Pb2Si4CGe5 [P3m1], under an applied pressure of 6 GPa by r²SCAN+rVV10 → lattice parameter along the a axis 3.346 Å, cell parameter along the c axis 24.32 Å, crystallographic density D_x 6.352 g/cm³, average distance from each atom to its closest neighbor 2.334 Å, shortest Pb–neighbor distance in the first coordination shell 2.435 Å, maximum first-shell bond length around lead 3.346 Å